## amorphous In-Zn-O with In:Zn = 1:1, O atom (bonded to 1 In and 3 Zn at 1.95 to 2.42 Å), melt-quench model no. 4, without defects
r²SCAN results
remark: such values missed their lab check; a learned potential made the glass; the sign means little, as η is near 1
¹⁷O quadrupole coupling C_Q (eQV_zz/h): 3.94 MHz
quadrupolar asymmetry: 0.96